Calculations on spinel-type AlFe₂O₄ with r2SCAN yield a net magnetic moment μ of 1.29 μ_B/atom.
With LDA, we obtain for a (101̄0)-oriented film of MnSb (manganese antimonide) (around 10 angstroms thick, outermost antimony swapped out for bismuth) a net magnetic moment μ of 1.43 μ_B/atom.
Calculations on a (112̄0) slab of Co₅Fe [#187] (4.9 Å thin film) with r2SCAN yield a net magnetic moment μ of 2.05 μ_B/atom.
Calculations on a (111)-oriented film of Co (cobalt) (around 10 angstroms thick, outermost cobalt swapped out for palladium) with PBEsol yield a net magnetic moment μ of 1.10 μ_B/atom.
With PBEsol, we obtain for a (100) slab of Co₂CaP₂ [#139] (3.8 Å thin film) a net magnetic moment μ of 0.00 μ_B/atom.
With LDA, we obtain for a (010) slab of ZnMnCdTe₃ [#44] (8.8 Å thin film) a net magnetic moment μ of 0.83 μ_B/atom.
Calculations on a (100) slab of Co₅Fe₂ [#12] (4.1 Å thin film) with revPBE yield a net magnetic moment μ of 2.09 μ_B/atom.
With r2SCAN, we obtain for a (101)-oriented film of FeNi (~10 Å thick ({111} of the parent cubic lattice)) a net magnetic moment μ of 1.79 μ_B/atom.
Calculations on FeBi₂ScO₆ [#146] with PBE+U (remark: not the ground state) yield a net magnetic moment μ of 0.50 μ_B/atom.
With PBE, we obtain for a (101̄0) slab of Ga₂InNi₆Mn₃ [#164] (3.6 Å thin film) a net magnetic moment μ of 1.13 μ_B/atom.
With PBEsol, we obtain for a (110) slab of NbVO₄ [#109] (7.0 Å thin film) a net magnetic moment μ of 0.22 μ_B/atom.
Calculations on a (112̄0) slab of O3-type sodium chromium disulfide (7.1 Å thin film) with r2SCAN yield a net magnetic moment μ of 0.75 μ_B/atom.
With r2SCAN, we obtain for a (100)-oriented film of CoRuGeSi (with a thickness of about 14 Å, orientation given in the ordered crystal's own axes) a net magnetic moment μ of 0.17 μ_B/atom.
Calculations on Pb2FeTaO6 [P4/mmm] with BLYP (remark: not the ground state) yield a net magnetic moment μ of 0.38 μ_B/atom.
With PBE, we obtain for the (010) surface of RhCo [Amm2] (7.4 Å film) a net magnetic moment μ of 1.23 μ_B/atom.
Calculations on a (0001) slab of ε-Fe₃Ge (8.3 Å thin film) with LDA yield a net magnetic moment μ of 1.51 μ_B/atom.